Calculated properties

| compound | symmetry | case | method | solar absorptance αs of a 200 nm thick film (DMFT) [%] |
|---|---|---|---|---|
| VWO4 | P-1 | double counting: following, bands: r2scan, kelvin: 600, wavelength: 633 | r²SCAN+DMFT at 600 K with no U on the anions | 74 |
| Nb2V4O9 | P-3c1 | double counting: following, bands: r2scan, kelvin: 600, wavelength: 633 | r²SCAN+DMFT at 600 K with no U on the anions | 71 |